Simulation summary

With rVV10, we obtain for NbSe2Cl2 [C2/m] (remark: without LO-TO splitting) a highest-frequency Γ mode without LO–TO splitting of 328 cm^-1.
Calculations on Zr<sub>6</sub>Al<sub>2</sub>GaC<sub>3</sub> [C2/m, no. 12] (-3% biaxial strain in the (001) plane) with PET-OMAD-S (machine-learned potential) (remark: without LO-TO splitting) yield a highest-frequency Γ mode without LO–TO splitting of 638 cm^-1.
Calculations on ordered In<sub>0.75</sub>Al<sub>0.25</sub>P<sub>0.5</sub>Sb<sub>0.5</sub> [P3m1, no. 156] (on the lattice of Ga3AlP2Sb2) with PBEsol (remark: without LO-TO splitting) yield a highest-frequency Γ mode without LO–TO splitting of 488 cm^-1.
Calculations on CaAu<sub>2</sub>SiSTe<sub>3</sub> [Cm, no. 8] with r2SCAN+D3(BJ)-ATM (remark: without LO-TO splitting) yield a highest-frequency Γ mode without LO–TO splitting of 521 cm^-1.